trigonal Hg$_{5}$ZnS$_{2}$Te$_{4}$ [P3m1] by PBEsol (remark: without LO-TO splitting) => highest Γ-point phonon frequency 261 cm⁻¹
orthorhombic AlV$_{3}$N [Cmcm] by MACE-MPA-0 (machine-learned potential) (remark: without LO-TO splitting) => highest Γ-point phonon frequency 603 cm⁻¹
Sr9Te2SeC9 [P-62m] by SevenNet-l3i5 (machine-learned potential) (remark: without LO-TO splitting) => highest Γ-point phonon frequency 1766 cm⁻¹
trigonal Mn$_{4}$VTi [P$\bar{3}$m1] by SevenNet-0 (machine-learned potential) (remark: without LO-TO splitting) => highest Γ-point phonon frequency 347 cm⁻¹